Calculated properties

1. MgMnPCl (space group #160): PBE+D3(BJ) (remark: not the ground state) cell parameter a 3.725 Å, length of lattice vector c 18.77 Å, crystallographic density Dx 3.217 g/cm3, average nearest-neighbor distance 2.490 Å
2. Fe2Ni3 (space group P-3m1): DFT-PBE cell parameter a 2.509 Å, length of lattice vector c 20.64 Å, crystallographic density Dx 8.493 g/cm3, average nearest-neighbor distance 2.500 Å, distance from nickel to the closest atom in its first coordination shell 2.493 Å, longest Ni–neighbour distance in the first coordination sphere 2.531 Å
3. In3PAsSb (space group #44): DFT-PBE cell parameter a 4.431 Å, b 4.431 Å, length of lattice vector c 18.75 Å, crystallographic density Dx 5.160 g/cm3, average nearest-neighbor distance 2.682 Å, distance from antimony to the closest atom in its first coordination shell 2.819 Å
4. CaGeF4 (space group #129): PBE+D3(BJ) cell parameter a 4.131 Å, length of lattice vector c 9.693 Å, crystallographic density Dx 3.789 g/cm3, average nearest-neighbor distance 2.132 Å